First-principles data

Within HSE06 + spin-orbit coupling, the Mg0.3125Zn0.6875O/zinc oxide heterojunction grown on GaN(10−10) (remark: this method failed a lab check: barrier for holes) is found to have a valence band offset ΔE_v (positive if lower in ZnO) of -0.264 eV.

Within r2SCAN+rVV10, a film of tetragonal lead tetrafluoride (001) on hexagonal lithium peroxide (10-12) is found to have an ideal work of separation of 2.36 J m-2, a minimum distance across the interface d_min of 1.78 Å and an interface dipole barrier of 2.93 eV.

GaSb/In0.8125Al0.1875As on GaSb(001) was studied in HSE06 + spin-orbit coupling, where its conduction band offset ΔE_c (positive if lower in GaSb) equals -0.659 eV, its valence band offset ΔE_v (positive if lower in In0.8125Al0.1875As) equals 0.618 eV, its computed E_g(GaSb) equals 0.589 eV and its computed E_g(In0.8125Al0.1875As) equals 0.548 eV.

a film of orthorhombic SrN6 (011) on orthorhombic antimony selenide (100) was studied in r2SCAN+rVV10, where its ideal work of separation equals 0.25 J m-2, its minimum distance across the interface d_min equals 3.24 Å and its interface dipole barrier equals 0.13 eV.

Within r2SCAN+rVV10, a film of trigonal tellurium (10-10) on monoclinic InGa3N4 (010) [wurtzite (11-20)] is found to have an ideal work of separation of 0.75 J m-2, a minimum distance across the interface d_min of 2.23 Å and an interface dipole barrier of -0.39 eV.

a film of zirconium (0001) on ZrO2-ended barium zirconate (001) was studied in r2SCAN+rVV10, where its interface spacing equals 2.02 Å.

Within HSE06 + spin-orbit coupling, the Zn0.25Cd0.5Mg0.25S/Hg0.1875Mg0.8125S heterojunction grown on Hg0.1875Mg0.8125S(001) is found to have a conduction band offset ΔE_c (positive if lower in Zn0.25Cd0.5Mg0.25S) of 0.131 eV, a valence band offset ΔE_v (positive if lower in Hg0.1875Mg0.8125S) of 0.238 eV, a computed E_g(Zn0.25Cd0.5Mg0.25S) of 2.831 eV and a computed E_g(Hg0.1875Mg0.8125S) of 3.200 eV.

Within r2SCAN+rVV10 with HSE06 band edges, rhombohedral RbHoS2 (10-14)/trigonal magnesium chloride (0001) (remark: 4f levels left out) is found to have a valence band offset ΔE_v (positive if lower in MgCl2) of 4.14 eV and a conduction band offset ΔE_c (positive if lower in MgCl2) of 0.30 eV.